DFT results

Crystal  Case  Functional  Remark  Energy change on moving the solute from the fifth atomic layer to a covered top-layer site (negative if favourable) [eV]  Surface segregation energy from the fifth atomic layer to a threefold site (negative if favourable) [eV]  Energy of segregation to atomic layer 3 from atomic layer 5 (negative values favor segregation) [eV]
H-covered GaN(000-1)  neutral P atom on N's site, H on three top atoms in four, 1.05 nm² cell  ωB97M-V//r2SCAN+rVV10  r2SCAN+rVV10 missed its lab check  -0.43  -2.08  -0.30